tetragonal Sr4Mg3Ag (110) surface [#123], 11.4-Å-thick slab / DFT (PBEsol) (remark: doubtful) / density of states within about 0.2 eV of the Fermi level: 0.965 states/eV per atom
tetragonal ZrTiCu (100) surface [#129], 7.6-Å-thick slab / hybrid DFT (HSE06) / density of states within about 0.2 eV of the Fermi level: 0.758 states/eV per atom